First-principles data

Formula; System; Functional; Remark; ⁶⁷Zn electric quadrupole coupling e²qQ/h [MHz]; Local spin population from Voronoi analysis [electrons]
zinc(II) oxide; defect pair of Zn-site Ag and O-site S (Ag(Zn)–S(O)), charge 0, spin 1/2, about C3v symmetry, nucleus: Zn with 4 O at 1.95 to 2.01 Å, 2.95 Å from the atom with the most spin, mean of 3 alike; PBEsol on HSE06 geometries; -; -6.03; 0.004
aluminum nitride; defect pair of Al-site Zn and an Al vacancy (Zn(Al)–V(Al)), charge -1, spin 3/2, about Cs symmetry, nucleus: Zn with 4 N at 1.97 to 2.03 Å, part of the defect, 1.97 Å from the atom with the most spin; r2SCAN on HSE06 geometries; -; -4.09; 0.019
corundum (aluminium oxide); defect pair of O-site F and Al-site Zn (F(O)–Zn(Al)), charge -1, spin 1/2, about C1 symmetry, nucleus: Zn with 3 O at 1.93 to 2.24 Å and 1 F at 2.06 Å, part of the defect and with the most spin; r2SCAN on HSE06 geometries; this charge is never the stable one; 19.8; 0.227
silicon; defect pair of a substitutional Zn atom and the Na interstitial (Zn(Si)–Naᵢ), charge 0, spin 1/2, about Cs symmetry, nucleus: Zn with 4 Si at 2.29 to 2.71 Å and 1 Na at 2.50 Å, part of the defect, 2.71 Å from the atom with the most spin; r2SCAN on HSE06 geometries; probably depends on the cell's size; 37.1; 0.080